compound & system & method & remark & result \\
\hline
clean InP(110) & reaction H2S(g) → SH* + H* (dissociative adsorption; SH goes to the In atom and H to the P atom) at two top atoms that face each other across a trough (bare In and bare P), 1.47 nm² cell & r²SCAN+rVV10 & charges from the smooth valence density & AIM charge of the reacting In atom in the transition structure 0.96 e; AIM charge of the reacting P atom in the transition structure -0.75 e; AIM charge of the reacting S atom in the transition structure -0.34 e; AIM charge of the reacting H atom in the transition structure 0.14 e \\
AlN(10$\bar{1}$0), outermost Al atoms each bonded to one OH, outermost N atoms each bonded to one H & reaction O-H* + InMe3 → O-InMe2* + CH4 (first ligand exchange), 0.93 nm² simulation cell & r²SCAN+rVV10 & - & Bader partial charge of the reacting indium atom at the transition state 1.44 e; Bader partial charge of the reacting carbon atom at the transition state -0.45 e \\